First-principles data

[GFN1-xTB (tight binding)] Al4P3As (space group P-4m2, #115), +0.8% [100] uniaxial strain: E(ε) − E(0) = 0.408 meV/atom, σ (uniaxial, tension positive) = 0.748 GPa
[BLYP] Hf2Al (space group P-62m): D(E) averaged from about 0.2 eV below to about 0.2 eV above E_F = 0.714 states/eV per atom
[r2SCAN+D3(BJ)-ATM] WSi3O8 (space group Immm): volume = 8.7 Å^3/atom
[HSE06] Pt2AgAu (space group P2/m): D(E) averaged from about 0.2 eV below to about 0.2 eV above E_F = 0.340 states/eV per atom, mean Fermi velocity ⟨v_F⟩ = 8.638 10⁵ m/s
[r2SCAN+D3(BJ)] 2H-niobium disulfide (space group P6_3/mmc, #194): unit-cell parameter a = 3.333 angstrom, unit cell dimension c = 11.95 angstrom, density ρ = 4.536 g/cm3, average distance from each atom to its closest neighbor = 2.472 angstrom, minimum first-shell coordination distance d_min of Nb = 2.472 angstrom, longest Nb–neighbour distance in the first coordination sphere = 2.472 angstrom [lab value: a = 3.31 Å (2H), density 4.41 g/cm³ (hexagonal)]
[PET-OMat-S (machine-learned potential)] V2Co3Ni (space group Cmmm): formation enthalpy = -0.16 eV atom⁻¹
[r2SCAN] In3Al3N2Sb4 (space group P3m1, #156): formation enthalpy = 0.07 eV atom⁻¹
[PBEsol] Pb4CdTe5 (space group R-3m): bulk modulus = 47 GPa
[PBEsol] TbAgTe2 (space group P-42_1m, #113), external pressure of 1 GPa: volumetric change = -2.325 %
[GAM] V3PtN (space group Pm-3m, #221): formation enthalpy = -0.45 eV atom⁻¹
[OFR2] ScAgCuIn (space group F-43m): theoretical energy band gap = 0.00 eV
[r2SCAN] MoPdZn2 (space group P4/mmm): phonon resistivity ρ_ph perpendicular to c at room temperature = 14.91 μΩ cm, phonon resistivity ρ_ph parallel to c at room temperature = 15.94 μΩ cm, λ_ep = 0.497
[r2SCAN] HfZrCO (space group P4/mmm, #123): density ρ = 10.11 g/cm3, average distance from each atom to its closest neighbor = 2.289 angstrom, unit-cell parameter a = 3.268 angstrom, unit cell dimension c = 4.578 angstrom, average O-site bond length (6 nearest neighbors) = 2.303 angstrom
[r2SCAN+D3(BJ)] Si2CGe (space group Fmm2), -2.4% uniaxial strain along [001], other dimensions held: D(E) averaged from about 0.2 eV below to about 0.2 eV above E_F = 0.028 states/eV per atom
[r2SCAN+SOC] VWRh6 (space group P4/mmm, #123): D(E) averaged from about 0.2 eV below to about 0.2 eV above E_F = 0.629 states/eV per atom
[PBEsol] TaAl (space group P6_3/mmc, #194): D(E) averaged from about 0.2 eV below to about 0.2 eV above E_F = 0.498 states/eV per atom, mean Fermi velocity ⟨v_F⟩ = 5.776 10⁵ m/s, G_H = 98.55 GPa, Young's modulus (Voigt–Reuss–Hill average) = 246.6 GPa, second-order elastic constant C11 = 287.6 GPa, second-order elastic constant C12 = 127.3 GPa
[LDA] PtCu2Zn3 (space group P4/mmm, #123), lattice parameters set to PtAu2Zn3 values: D(E) averaged from about 0.2 eV below to about 0.2 eV above E_F = 0.292 states/eV per atom
[RS-DDH] RbLaS2 (space group P-3m1): theoretical lowest direct band-gap energy E_dir = 4.352 eV
[PBEsol+DMFT] MnFe2ZnN (space group P4/mmm, #123), +2% equibiaxial strain in (110): maximum dynamically screened moment of a d shell in the paramagnetic state = 3.146 Bohr magnetons, largest instantaneous d-shell magnetic moment = 3.387 Bohr magnetons
[mBEEF] Mg2ZrLi (space group P4/mmm): D(E) averaged from about 0.2 eV below to about 0.2 eV above E_F = 0.813 states/eV per atom, mean Fermi velocity ⟨v_F⟩ = 4.136 10⁵ m/s
[PBEsol] ScZnGaGe (space group Pmmm, #47): D(E) averaged from about 0.2 eV below to about 0.2 eV above E_F = 0.407 states/eV per atom, mean Fermi velocity ⟨v_F⟩ = 6.484 10⁵ m/s, G_H = 41.41 GPa, Young's modulus (Voigt–Reuss–Hill average) = 107.4 GPa, orientationally averaged unscreened plasma frequency = 6.746 eV, ρ × λ (directional average) = 9.301 10⁻¹⁶ Ω m²
[HSE03] Cd3HgSe4 (space group Pm-3m, #221) (remark: doubtful: the cell and its end members may not have kept one structure): mixing enthalpy with respect to Fm-3m CdSe and Fm-3m HgSe = 1.820 meV/atom
[PBEsol] HgZn5Se6 (space group C222, #21): electron effective mass = 0.07 m0
[PBEsol] La2Ni2GeAs (space group P-6m2, #187): D(E) averaged from about 0.2 eV below to about 0.2 eV above E_F = 0.659 states/eV per atom, G_H = 37.91 GPa, Young's modulus (Voigt–Reuss–Hill average) = 101.1 GPa, second-order elastic constant C11 = 160.1 GPa, second-order elastic constant C12 = 98.99 GPa, second-order elastic constant C13 = 69.52 GPa